Calculated properties

compound	space group	method	remark	compression modulus [GPa]
Sr4PoS3	Pm-3m	DFT (PBEsol)	-	45
half-Heusler MgPtSb	-	DFT (PBEsol)	-	103
Sr5BaO6	C2/m	PET-MAD-S 1.6 (machine-learned potential)	-	88
Ta2HfC2Si	I4mm	HSE06 hybrid DFT	-	199
Sr2PbGe3Sb3As	Cm	DFT (PBEsol)	-	41
BaSrPt2As2	P-3m1	MACE-MPA-0 (machine-learned potential)	-	70
Fr2PdPtH4	Amm2	DFT (PBEsol)	-	21
Cd3Be2SeTe4	I-4m2	DFT (PBEsol)	-	50
tetraarsenic triselenide	R-3m	DFT-LDA	doubtful: it relaxed to a cell whose proportions differ from the given one's by over 8%	61
CaAgIn2	R3m	PET-OMAD-S (machine-learned potential)	-	41
CdSnAsBi	I212121	DFT (PBEsol)	-	42
Na3Ca3P2Sb	P-62m	DFT (PBEsol)	-	41
Ta5W3N8	C2/m	DFT (PBEsol)	-	375
La3Zn2Si	P4/mmm	SevenNet-l3i5 (machine-learned potential)	-	53
CuTa2Sb3	P-4m2	PET-OMat-S (machine-learned potential)	-	123
AgCuGa2SeSTe2	P1	SevenNet-l3i5 (machine-learned potential)	-	49